{"formula": "Ag₂Cs₄F₁₃", "sg": "Cmmm, #65", "xc": "DFT-r2SCAN", "crystal density [g/cc]": 4.40, "E_coh [eV atom⁻¹]": 2.94}
{"formula": "Ni3PdZn2B2", "sg": "Cm", "case": "no spin", "xc": "DFT-r2SCAN", "mean atomic volume [Å³ per atom]": 10.5}
{"formula": "SrSe₁₅O₃₁", "sg": "Pm, #6", "xc": "r2SCAN+rVV10", "ΔHf [eV atom⁻¹]": -0.87}
{"formula": "yellow HgI₂", "sg": "Cmc2₁, #36", "xc": "rev-vdW-DF2", "theoretical minimum direct band gap [eV]": 1.86, "experiment": "HgI2 (red tetragonal, P42/nmc): band gap 2.1 eV (300 K)"}